Crystal  System  Functional  Remark  Effective correlation energy U (negative for negative-U behavior), charge state +1 [eV]
missing O atom near the interface of a GeO$_2$ film on Ge(110)  4.4 Å deep in the a-GeO$_2$ layer measured from interface 1, bonded to 2 Ge  HISS  one site in one model; the same calculation in HSE06 missed its lab check  -1.20